Relaxed structures from a DFT study of the reaction W(CH3)6* → W(CH2)(CH3)5* + H* on Si-terminated tetragonal WSi2(112) precovered with 3.2 N(CH3)2 per nm²

They can include metastable forms and reference structures, such as a clean host or a free molecule. Learned potentials proposed many of the starting structures, and made any amorphous part.

A slab (C8H24N4Si60W24), relaxed in rev-vdW-DF2 with the first 48 atoms held:
120
Lattice="12.8777 0 0 -3.2607 9.6582 0 0 0 30" pbc="T T F"
Si 3.079 3.092 6
Si 9.518 3.092 6
Si -0.154 6.311 6
Si 6.285 6.311 6
Si 3.051 9.531 6
Si 9.49 9.531 6
Si 5.51 2.3 6.67
Si 11.949 2.3 6.67
Si 2.276 5.519 6.67
Si 8.715 5.519 6.67
Si -0.957 8.739 6.67
Si 5.482 8.739 6.67
W 1.479 1.485 7.321
W 7.918 1.485 7.321
W 4.685 4.705 7.321
W 11.124 4.705 7.321
W 1.451 7.924 7.321
W 7.89 7.924 7.321
Si 3.887 0.671 7.973
Si 10.326 0.671 7.973
Si 0.654 3.89 7.973
Si 7.093 3.89 7.973
Si 3.86 7.109 7.973
Si 10.299 7.109 7.973
Si 3.085 3.098 8.643
Si 9.524 3.098 8.643
Si -0.148 6.317 8.643
Si 6.29 6.317 8.643
Si 3.057 9.537 8.643
Si 9.496 9.537 8.643
W 5.493 2.283 9.294
W 11.932 2.283 9.294
W 2.26 5.503 9.294
W 8.699 5.503 9.294
W -0.973 8.722 9.294
W 5.465 8.722 9.294
Si 1.462 1.468 9.946
Si 7.901 1.468 9.946
Si 4.668 4.688 9.946
Si 11.107 4.688 9.946
Si 1.435 7.907 9.946
Si 7.874 7.907 9.946
Si 3.893 0.676 10.616
Si 10.332 0.676 10.616
Si 0.66 3.896 10.616
Si 7.099 3.896 10.616
Si 3.866 7.115 10.616
Si 10.304 7.115 10.616
W 3.077 3.097 11.265
W 9.521 3.095 11.258
W -0.153 6.314 11.27
W 6.289 6.311 11.251
W 3.057 9.534 11.257
W 9.494 9.531 11.258
Si 5.509 2.3 11.879
Si 11.949 2.308 11.875
Si 2.272 5.522 11.887
Si 8.719 5.517 11.876
Si -0.964 8.746 11.89
Si 5.479 8.741 11.876
Si 1.467 1.448 12.786
Si 7.899 1.454 12.797
Si 4.671 4.668 12.779
Si 11.105 4.68 12.77
Si 1.442 7.89 12.784
Si 7.861 7.901 12.761
W 3.916 0.692 13.159
W 10.349 0.691 13.156
W 0.681 3.92 13.174
W 7.117 3.911 13.165
W 3.892 7.125 13.154
W 10.32 7.137 13.163
Si 6.263 6.269 13.843
Si 3.084 3.039 13.868
Si 9.509 3.051 13.867
Si -0.154 6.271 13.875
Si 3.043 9.459 13.859
Si 9.475 9.465 13.875
Si 12.109 2.229 14.348
Si 8.77 5.543 14.353
Si 5.709 2.212 14.517
Si 2.534 5.432 14.525
Si -0.711 8.649 14.521
Si 5.654 8.677 14.51
N 5.764 8.625 16.247
N -0.972 8.713 16.25
H 2.653 1.128 16.317
N 5.782 2.177 16.253
N 2.363 5.47 16.259
H 9.66 0.971 16.366
H 6.542 4.136 16.359
H 2.806 7.528 16.352
H 4.994 0.231 16.472
H 1.82 3.446 16.487
H 5.116 6.627 16.476
H -1.473 6.678 16.506
C 2.105 0.356 16.876
H 1.032 0.645 16.901
C 2.28 6.758 16.936
C 9.593 0.075 16.998
C 6.302 3.294 17.023
C 1.73 4.404 17.016
C 5.632 7.416 17.043
C -1.666 7.657 16.967
H 10.111 7.814 16.971
C 5.488 1.012 17.069
H 1.228 7.085 17.061
H 0.649 4.597 17.178
H 6.625 7.031 17.353
H 7.351 9.497 17.369
H 6.416 0.586 17.501
H 7.225 3.01 17.568
H 5.558 3.635 17.769
H 2.476 0.341 17.917
H 8.961 0.31 17.876
H 4.817 1.279 17.906
H 2.742 6.697 17.938
H 2.211 4.305 18.006
H -1.321 7.625 18.017
H 5.047 7.616 17.96
